DFT results

1. methylated a-SiO2 representing SiOCH, with surface densities of 2.8 nm⁻² for Si-CH3 and 1.4 nm⁻² for OH, PCl3 adsorbed, 1.45 nm² cell, gas at 10 Pa: transition-state theory on r2SCAN+rVV10 (remark: not checked against measurements; one patch of a glass that a learned potential made; the slab may have a lower form) log10 of the equilibrium fractional coverage by the intact molecule at 250 °C, ignoring reactions -8.0